First-principles data

hexagonal CaGaGe (space group #194), neutral germanium vacancy (VGe), 36-atom supercell; PBE+D3; near-Fermi-level density of states (DOS, window half-width ≈ 0.4 eV) 0.269 states/eV per atom
trigonal CdZn₂SeTe₂ (space group #156); HSE06; calculated VBM–CBM gap 1.16 eV
hexagonal Mg₃Au(0001) slab (space group #194), 12.9 Å slab; LDA+SOC; work function φ 3.43 eV
LaYTa2O8 (space group P2); PBEsol; orientationally averaged effective hole mass (harmonic average) 1.984 m_e; ΔH_mix relative to YTaO₄ (P2/c) and LaTaO₄ (P2/c) 12.76 meV atom⁻¹
rhombohedral indium oxide(0001) slab, 7.3 Å slab; AM05; electron affinity 4.99 eV; vs observed: In2O3 (Ia-3): electron affinity = 4.3 eV
Si2CGe (space group Pmn21), (100) surface, 10.1 Å film; PBEsol; ionization energy 4.90 eV
In4Se3S (space group Pmn21), sheet, 1 layer; PBE+D3(BJ); formation energy from the elements -0.44 eV atom⁻¹
rhombohedral Ge₂SiC(112̄0) slab (space group #160), 3.5 Å slab; LDA; E_surf 0.78 J/m^2
karelianite (vanadium sesquioxide); PBEsol; largest on-site spin moment 0.805 μ_B; vs observed: ordered moment = 1.2 μB (for V)
ordered Sn₀.₅Ge₀.₅Bi₂Se₂Te₂, neutral selenium vacancy (VSe) (site 1 of 4) in a sheet, 28-atom cell, μ_i = μ_i(pure element); PET-OMat-S+D3(BJ) (machine-learned potential); ΔE_f 1.62 eV
rhombohedral InAlO₃(112̄0) slab (space group #160), 8.2 Å slab; PBE; electron affinity 4.98 eV
Tl4TiSnF12 (space group P-3m1); LDA; unit-cell parameter a 5.823 Å; c-axis length 9.245 Å
cobalt, slab cut parallel to the (111) plane, with a thickness of about 8 Å; PBE; work function φ 4.99 eV
PtAuSn8 (space group C222); PBE; near-Fermi-level density of states (DOS, window half-width ≈ 0.2 eV) 0.414 states/eV per atom
W6C5 (space group C2/m), (110) surface, 8.7 Å film; LDA (remark: doubtful: it includes the strain energy of another functional's geometry); E_surf 2.59 J/m^2
tetragonal ordered Hf₀.₅Ti₀.₅N(110) slab (space group #123), 4.4 Å slab; r2SCAN; work function φ 2.61 eV